{"compound": "Ba2CuGa7", "space_group": "Cmm2", "system": "substitutional Al on the Ga site (site 2 of 5), on 1 of 21 sublattice sites", "method": "AM05", "remark": "doubtful", "average DOS within approximately ±0.4 eV of the Fermi level [states/eV per atom]": 0.348}